a shorted capacitor of tetragonal (P4mm) PbTiO3 (001) between Pt(001) electrodes, 13 cation planes thick, ending in TiO2, fcc Pt strained to fit the film, abrupt single-domain model; LDA on r²SCAN+rVV10 geometries (remark: the same calculation in r2SCAN+rVV10 missed its lab check; a band edge is near the Fermi level in r2SCAN+rVV10, so carriers may spill into the film; includes any change in the interface's bonding); electron barrier change ΔΦ_n upon polarization switching (away from the electrode minus toward it) 0.52 eV
atomic chlorine (one atom) on a freestanding monolayer h-BN nanosheet with a single B-site vacancy, at the saddle point for passage through the sheet; r²SCAN+rVV10; largest harmonic wavenumber from the guest-only partial Hessian (sheet frozen) 438 cm^-1; 2nd highest harmonic wavenumber of the guest with the sheet frozen 347 cm^-1; harmonic wavenumber of the guest with the sheet held still (3rd highest mode, negative if imaginary) -178 cm-1
Rh (rhodium) (Fm-3m), non-close-packed step running along [11-2] on the (111) surface, unreconstructed, monatomic step, from vicinal (132), terrace width 5.3 Å; LDA on rescaled PBEsol geometries (remark: the same calculation in r2SCAN+rVV10 missed its lab check); ledge formation energy per edge repeat unit 1184 meV; ledge energy per unit length 257.5 meV/Å
gas-phase reaction BiMe2Ph → BiMe2 + Ph; a collision-limit estimate on r²SCAN-D4//PBE0-D3(BJ) (remark: not checked against measurements); upper-limit estimate of log10(k_∞ / s⁻¹) at T = 200 °C -6.5; upper-limit estimate of log10(k_∞ / s⁻¹) at T = 300 °C -2.1; upper-limit estimate of log10(k_∞ / s⁻¹) at T = 400 °C 1.0
gas-phase dissociative ionization e⁻ + InMe2(vinyl) → InMe(vinyl) + CH3⁺ + 2 e⁻; CCSD(T)//ωB97X-D3(BJ) (remark: not checked against measurements); minimum energy thermochemically required for the reaction at 0 K 12.55 eV
uncovered monoclinic HfO2 (-111), ligand transfer O* + BF3 → O-BF2* + F*, which hands F to a top Hf atom (originally bonded to 6 O), 1.31 nm^2 surface supercell; transition-state theory on RPBE//r²SCAN+rVV10 (remark: not checked against measurements; a higher saddle may lie on the way; the saddle covers only a later part of the step); log10 of the rate constant (s⁻¹) from the adsorbed state at 150 °C 9.8; log10 of the rate constant (s⁻¹) from the adsorbed state at 250 °C 10.5; log10 of the rate constant (s⁻¹) from the adsorbed state at 350 °C 11.0
hydroxylated α-Al2O3(0001) (15.3 bridging OH/nm²), band of the O-H stretch of OH bonded to two Al (the lower in wavenumber of 2 such; one mode per cell) at the reacting site before the step O-H* + SiCl4 → O-SiCl3* + HCl, supercell cross-section 1.4 nm²; PBEsol (remark: such values missed their lab check in r2SCAN+rVV10); wave number (harmonic) 3674 cm^-1
the gas-phase reaction WHF5 → WF4 + HF; ωB97M(2)//PBE0-D3(BJ) (remark: not checked against measurements); reaction enthalpy change, ΔH_rxn (298 K) 82.0 kJ/mol
Al2La (Fd-3m), aluminum monovacancy (V_Al); r²SCAN + defect scattering theory (remark: not checked against measurements); Δρ_0/c in the dilute limit 27.6 μΩ cm per at.%
β-Si3N4 (P63/m), interstitial Pt, charge -1, spin 1/2, about C3h symmetry, nucleus: N with 3 Si at 1.73 to 1.74 Å, 5.42 Å from the atom with the most spin, mean of 6 alike; DD-PBE0 on HSE06 geometries (remark: this charge is never the stable one); isotropic hyperfine parameter A_iso of ¹⁴N 0.95 MHz; axial part b of the ¹⁴N hyperfine interaction (A∥ = a_iso + 2b) 0.11 MHz; ¹⁴N quadrupole coupling constant e²qQ/h -2.42 MHz; N↑ − N↓ in the atom's Voronoi cell 0.002 electrons
diffusion of the Al vacancy along the Σ5 (310)[001] symmetric tilt grain boundary in θ-CuAl2; PBEsol (remark: not checked against measurements); defect formation energy at the boundary minus that of the same defect in bulk CuAl2 -0.87 eV
Pca2_1 ZrO2 (001) slab in vacuum (6 cation layers), 1 by 2 cell, polar axis c, positive face gains 1 F⁻ and negative face has as many O swapped out for F per 53 Å² cell; LDA on r²SCAN+rVV10 geometries (remark: not checked against measurements); parent-crystal ΔE vs. bulk monoclinic (P21/c) 40.1 meV per cation; electron potential energy in vacuum outside the positive polar surface minus that outside the negative one 0.41 eV
gas-phase reaction Ga(NMe2)2(OiPr) → Ga(NMe2)2 + OiPr; a collision-limit estimate on PBE0-D3(BJ) (remark: not checked against measurements); upper-limit estimate of log10(k_∞ / s⁻¹) at T = 200 °C -20.1; upper-limit estimate of log10(k_∞ / s⁻¹) at T = 300 °C -13.1; upper-limit estimate of log10(k_∞ / s⁻¹) at T = 400 °C -8.2
α-cristobalite SiO2(101) with 4.9 single silanols per nm², band of the bend of OH bonded to Si (mixed with the bend of CH bonded to two C and Hf; the higher in wavenumber of 2 such; one mode per cell) at the reacting site after the step O-H* + Hf(MeCp)2Me(OMe) → O-Hf(MeCp)2(OMe)* + CH4, 1.6 nm² cell; rev-vdW-DF2 (remark: not checked against measurements; the product may have lower forms); IR intensity per cell with the field normal to the surface 28 km/mol
an isolated pair of neutral Cr and Cs atoms, lowest electronic state found, spin-unrestricted; scalar-relativistic r²SCAN; ⟨S²⟩ at 1.3 Å 3.76; ⟨S²⟩ at 1.4 Å 3.77; ⟨S²⟩ at 1.5 Å 3.78; ⟨S²⟩ at 1.6 Å 3.80; ⟨S²⟩ at 1.8 Å 8.79; ⟨S²⟩ at 2 Å 8.85
cubic gallium antimonide, nickel-on-gallium substitution (Ni_Ga); HSE06 (remark: this charge state isn't settled); nearest-neighbour Ni–Sb distance, charge state 0 2.52 Å; magnitude of the Ni displacement from its lattice site for defect charge 0 0.07 Å; nearest-neighbour Ni–Sb distance, charge state -1 2.54 Å; magnitude of the Ni displacement from its lattice site for defect charge -1 0.06 Å; nearest-neighbour Ni–Sb distance, charge state -2 2.48 Å; magnitude of the Ni displacement from its lattice site for defect charge -2 0.03 Å